Computed values

Crystal; Theory; Remark; log10 of the reverse rate constant in s⁻¹ at 300 °C, per site at unit coverages
Mo(NO)* → Mo* + NO* on the Mo(110) surface; harmonic transition-state theory on optB88-vdW//rev-vdW-DF2; the same calculation in rev-vdW-DF2 missed its lab check on barriers; 7.7